Simulation summary

| Formula | Space group | Case | Method | Theoretical gap between the highest occupied and lowest unoccupied levels [eV] |
|---|---|---|---|---|
| In4Ga3As6Sb | R3m | neutral Sb-on-In antisite (site 4 of 4), 42-site supercell | r²SCAN | 0.000 |